We ran r²SCAN+rVV10 on orthorhombic Cs$_{2}$InAsTe (011) (#46) and found that its surface energy per unit area is 0.23 J/m². When the (10-3) surface of Sc4TiTaMo4C10 (P2/m) is calculated with DFT-r2SCAN, the surface energy per unit area is 2.14 J/m². When the (110) surface of Na4GaAlTa2O10 (Cc) is calculated with DFT-r2SCAN, the surface energy per unit area is 0.99 J/m². When the (11-20) surface of La3BiO2Se (R3m) is calculated with r²SCAN+rVV10, the surface energy per unit area is 0.84 J/m². We ran DFT-r2SCAN on rhombohedral Ba$_{4}$Pt$_{9}$Au$_{3}$ (0001) (#166) and found that its surface energy per unit area is 0.83 J/m². We ran r²SCAN+rVV10 on AlGaSi2As2 (10-11) (#186) (remark: may be polar) and found that its surface energy per unit area is 1.18 J/m². When hexagonal KBeSb (11-23) (#194) is calculated with DFT-r2SCAN, the surface energy per unit area is 0.53 J/m². We ran DFT-r2SCAN on hexagonal WCrSi$_{4}$ (10-11) (#181) (spin-paired calculation) and found that its surface energy per unit area is 2.18 J/m². We ran r²SCAN+rVV10 on the (302) surface of pyrite-type MgTe2 (Pa-3) and found that its surface energy per unit area is 0.55 J/m². When the (100) surface of Ag6SiO4(SO4) (I41/amd) is calculated with r²SCAN+rVV10, the surface energy per unit area is 0.73 J/m². When monoclinic Mg$_{2}$Zr$_{2}$(TeO$_{6}$)(BO$_{3}$)$_{2}$ (100) (#5) is calculated with DFT-r2SCAN, the surface energy per unit area is 1.38 J/m². When orthorhombic YTa$_{2}$O$_{5}$N (310) (#33) is calculated with DFT-r2SCAN, the surface energy per unit area is 1.28 J/m². We ran r²SCAN+rVV10 on monoclinic AlSb (111) (#8) and found that its surface energy per unit area is 0.65 J/m². We ran r²SCAN+rVV10 on triclinic Cs$_{4}$Te$_{2}$Se$_{3}$S (010) (#1) and found that its surface energy per unit area is 0.27 J/m². When tetragonal Nb$_{2}$Ni (100) (#140) (spin-paired calculation) is calculated with DFT-r2SCAN, the surface energy per unit area is 2.66 J/m². When Zr$_{2}$CBr$_{2}$ MXene (0001) is calculated with r²SCAN+D4, the surface energy per unit area is 0.10 J/m².